Q: What does r2SCAN+U give for Na2Fe2MoO5 (space group P2_1)?
A: The formation energy is -1.78 eV/atom.

Q: What does DFT (PBE) give for K4EuSi2Te6 (space group R3)?
A: The formation energy is -0.87 eV/atom.

Q: What does r2SCAN+U give for NiVF6 (space group P-1)?
A: The formation energy is -2.75 eV/atom.

Q: What does DFT (r2SCAN) give for CeRhAs (space group P6_3mc)?
A: The formation energy is -1.25 eV/atom.

Task: estimate the DFT (r2SCAN) result for La2CuScO6 (space group P2_1/c).
Answer: formation energy -3.00 eV/atom

Task: estimate the DFT (r2SCAN) result for Li2Re2CN2 (space group P63/mmc).
Answer: formation energy -0.31 eV/atom

Task: estimate the DFT (r2SCAN) result for CsAgCl2 (space group P4/nmm).
Answer: formation energy -1.47 eV/atom

Q: What does DFT (PBE) give for niobium (space group P6/mmm)?
A: The formation energy is 0.18 eV/atom.

Task: estimate the r2SCAN+rVV10 result for HgTh2N2S2 (space group C2/m).
Answer: formation energy -1.68 eV/atom

Q: What does r2SCAN+rVV10 give for Cs2AgF6 (space group I4/mmm)?
A: The formation energy is -2.07 eV/atom.

Q: What does DFT (r2SCAN) give for Tm2Rh3Cu (space group R-3m)?
A: The formation energy is -0.72 eV/atom.

Task: estimate the DFT (PBE) result for perovskite cerium scandate.
Answer: formation energy -3.42 eV/atom

Q: What does DFT (r2SCAN) give for Cu3Nb2O8 (space group P-1)?
A: The formation energy is -1.88 eV/atom.

Task: estimate the r2SCAN0 result for cesium tetrafluoroaluminate (space group P4/mmm).
Answer: formation energy -3.74 eV/atom

Q: What does DFT (r2SCAN) give for Na5V3O8 (space group P1)?
A: The formation energy is -2.28 eV/atom.

Task: estimate the r2SCANh result for Li5Lu5Mg2O12 (space group P4_2/nmc).
Answer: formation energy -3.13 eV/atom

Task: estimate the r2SCAN+rVV10 result for Pd2CuZn (space group I4/mmm).
Answer: formation energy -0.42 eV/atom

Q: What does DFT (PBEsol) give for VFeCoBe (space group R-3m)?
A: The formation energy is -0.35 eV/atom.

Q: What does DFT (r2SCAN) give for ReBeB (space group Pnma)?
A: The formation energy is -0.35 eV/atom.

Task: estimate the r2SCAN+rVV10 result for RbNaPa2Se6 (space group P-31m).
Answer: formation energy -1.54 eV/atom

Task: estimate the r2SCAN+D4 result for PHSF2 (space group P2_1/c).
Answer: formation energy -1.46 eV/atom

Q: What does r2SCAN+U give for MnFeO4 (space group I-4)?
A: The formation energy is -1.33 eV/atom.

Task: estimate the rev-vdW-DF2 result for Na2TeI6 (space group R-3).
Answer: formation energy -0.65 eV/atom

Q: What does DFT (r2SCAN) give for LiLaRhO4 (space group I4/mcm)?
A: The formation energy is -1.97 eV/atom.

Q: What does DFT (r2SCAN) give for Ra3(PO4)2 (space group R-3m)?
A: The formation energy is -3.07 eV/atom.

Q: What does DFT (PBE) give for EuCoO3 (space group Pm-3m)?
A: The formation energy is -1.89 eV/atom.

Q: What does DFT (PBE) give for Cs2Tl3Bi3 (space group R3m)?
A: The formation energy is -0.16 eV/atom.

Task: estimate the DFT (r2SCAN) result for Sc5ZnGa (space group R3m).
Answer: formation energy -0.28 eV/atom

Q: What does DFT (r2SCAN) give for Na2Sn3 (space group P4_132)?
A: The formation energy is -0.09 eV/atom.

Task: estimate the DFT (r2SCAN) result for Ta4Ga3C3 (space group P-3m1).
Answer: formation energy -0.46 eV/atom

Q: What does r2SCAN+rVV10 give for K4Mn2SnAs4 (space group I-42m)?
A: The formation energy is -0.53 eV/atom.

Task: estimate the r2SCANh result for Ca2YH7 (space group I4/mmm).
Answer: formation energy -0.65 eV/atom